{"formula": "reaction of adsorbed Mo(CH2CHCH2)4 with adsorbed H to give adsorbed Mo(CH2CHCH2)3 and adsorbed CH3CHCH2 on Mo(110) pre-covered with 11.4 H atoms per nm²", "case": "lateral cell area: 1.75 nm²", "xc": "rev-vdW-DF2", "remark": "the barrier may be too high, as the path starts above the reactants' lowest state; an earlier saddle may be higher", "Mo-C distance in the transition state (breaking bond) [Å]": 3.31, "C-H distance in the transition state (forming bond) [Å]": 1.51, "magnitude of the transition state's imaginary frequency (rigid slab) [cm-1]": 1054, "net Bader charge on the adsorbate in the transition state [e]": -1.31, "zero-point correction to the forward barrier [eV]": 0.05}